DFT results

With r2SCAN+U, we obtain for trigonal NpAm2O6 [P-3m1] a formation energy from the elements of -3.35 eV/atom. Calculations on monoclinic DyNbO4 [C2/c] with r2SCAN shifted to the HSE06 gap (remark: 4f levels left out) yield an E_onset (direct absorption, α = 1/μm) of 5.39 eV, a computed optical absorption onset relative to Eg of 0.14 eV, an E_onset (direct absorption, α = 10/μm) of 5.68 eV, an α_dir(589 nm) of 0.00 per μm and a photovoltaic efficiency limit of a 0.5 μm film from direct optical transitions of 0.0 %. Calculations on orthorhombic ZrSnTe4 [Cmc21] with r2SCAN+rVV10 yield an electron band mass of 0.45 mₑ. With r2SCAN+rVV10, we obtain for SrMnGe [P4/nmm] a Mn 3d PDOS per atom integrated over occupied states of 5.5, a band center ε_3d − E_VBM of occupied Mn states of -3.46 eV, a Ge 4s PDOS per atom integrated over occupied states of 1.6, a band center ε_4s − E_VBM of occupied Ge states of -8.53 eV, a Ge 4p PDOS per atom integrated over occupied states of 4.1 and a band center ε_4p − E_VBM of occupied Ge states of -2.23 eV. Calculations on orthorhombic Rb2MoI5Br [Fmm2] with r2SCAN+U+rVV10 yield a magnetization M of 0.00 μ_B/atom. With r²SCAN, we obtain for orthorhombic Mn2Ir [Cmcm] a C44 of 122 GPa, a C55 of 146 GPa and a C66 of 144 GPa. Calculations on monoclinic Sc8RuGa2 [C2/m] with r²SCAN yield a Sc 3d PDOS per atom integrated over occupied states of 1.8, an occupied Sc 3d band center relative to the Fermi level of -1.46 eV, a Ru 4d PDOS per atom integrated over occupied states of 7.5, an occupied Ru 4d band center relative to the Fermi level of -2.47 eV, a Ga 4s PDOS per atom integrated over occupied states of 1.3 and an occupied Ga 4s band center relative to the Fermi level of -6.64 eV. Calculations on monoclinic MgSc3Zr2N6 [C2/m] with r²SCAN yield a bulk modulus B0 of 219 GPa. Calculations on tetragonal HfMnGa2 [P4/mmm] with r²SCAN yield a magnetization M of 0.00 μ_B/atom. Calculations on CaHg2 [P6/mmm] with r²SCAN yield an average net Bader charge per Ca atom of 1.42 e and an average net Bader charge per Hg atom of -0.71 e. Calculations on tetragonal Y2ScAs3 [I4/mmm] with r²SCAN (remark: metallic, and in good metals electrons carry most of the heat) yield a ratio of bulk to shear moduli (K/G) of 1.45, a longitudinal elastic wave velocity (vl) of 5.50 km s⁻¹, a transverse elastic wave velocity vt of 3.30 km s⁻¹, a mean sound velocity vm of 3.65 km s⁻¹, a Debye temperature of 380 K and a κL,min of 0.82 W/(m·K). Calculations on monoclinic Na3Sc2ZrO6 [C2/m] with r²SCAN yield a formation energy from the elements of -2.95 eV/atom. Calculations on Ba2GeSi [P21/m] with r²SCAN yield an average volume of barium atoms by Bader partitioning of 31.1 Å3, an average volume of germanium atoms by Bader partitioning of 34.0 Å3 and an average volume of silicon atoms by Bader partitioning of 33.2 Å3. Calculations on monoclinic Ca2ZrTiO6 [P21/c] with r²SCAN yield an absolute value of the nuclear quadrupole coupling constant of zirconium of 7.23 MHz, a max. NQR freq. (Zr) of 1.93 MHz, a main component Vzz of the EFG tensor at Ti of 0.72 ×10²¹ V/m², a ηQ(Ti) of 0.95, an absolute value of the nuclear quadrupole coupling constant of titanium of 4.31 MHz and a max. NQR freq. (Ti) of 0.833 MHz. With r²SCAN, we obtain for tetragonal YPt2ZnGa [I-4m2] (remark: metallic, and in good metals electrons carry most of the heat) a ratio of bulk to shear moduli (K/G) of 4.56, a longitudinal elastic wave velocity (vl) of 3.90 km s⁻¹, a transverse elastic wave velocity vt of 1.61 km s⁻¹, a mean sound velocity vm of 1.82 km s⁻¹, a Debye temperature of 206 K and a κL,min of 0.57 W/(m·K). Calculations on Fr2RbYF6 [Fm-3m] with r²SCAN yield an average net Bader charge per Fr atom of 0.94 e, an average net Bader charge per Rb atom of 0.90 e, an average net Bader charge per Y atom of 2.35 e and an average net Bader charge per F atom of -0.85 e. With r²SCAN, we obtain for cubic Ba2LuRuO6 [Fm-3m] an electron band mass of 0.82 mₑ. With r²SCAN, we obtain for hexagonal Y10Ga3Sb3 [P-62m] an unscreened plasma frequency of 1.49 eV, a r.m.s. Fermi speed of 2.27 ×10⁵ m/s, an electrical resistivity times electron MFP of 55.0 ×10⁻¹⁶ Ω m², a smallest principal plasma frequency of 1.20 eV, an ωp,max of 1.61 eV and a resistivity scaling figure of merit ρλ for the best axis of 49.5 ×10⁻¹⁶ Ω m². Calculations on monoclinic Ca3B2S6 [C2/c] with r²SCAN yield an Eg (r2SCAN, no SOC) of 2.55 eV. With r2SCAN+rVV10, we obtain for hexagonal Cs5NaAs2 [P63/mmc] a me* in the ab plane of 0.27 mₑ and a c-axis electron effective mass of 0.24 mₑ. With r2SCAN+U, we obtain for Ni(SO4)2 [R3] a first-order pressure coefficient of the electronic gap of -169 meV/GPa, a computed volume deformation potential of the band gap aV of 3.62 eV, a computed hydrostatic deformation potential of the lowest direct gap (dE/d ln V) of 3.52 eV, a logarithmic volume derivative of the magnetic moment of 0.08 and a modulus of hydrostatic compression of 21.4 GPa. Calculations on rhombohedral CuScS2 [R3m] with r²SCAN yield an electron density-of-states effective mass of 3.3 mₑ, an effective density of states at the conduction band edge at 300 K of 1.5e+20 cm^-3, an E_CB2 − E_CB1 of 1.77 eV, a hole mass of 0.76 mₑ, a hole density-of-states effective mass of 1.2 mₑ and a hole effective density of states (Nv) at 300 K of 3.4e+19 cm^-3. With r²SCAN, we obtain for hexagonal La3RhIrPtSn3 [P-6] a C_abs/V of a small sphere in water (400–700 nm) of 12 μm²/μm³ and a C_abs/V of a small sphere in water (700–1350 nm) of 4.1 μm²/μm³. With HSE, we obtain for monoclinic TlSrNbS4 [P21/m] a computed lowest direct bandgap of 2.97 eV, a computed energy gap including spin-orbit interaction of 2.96 eV and a computed direct gap Eg,dir with spin-orbit coupling included of 2.96 eV.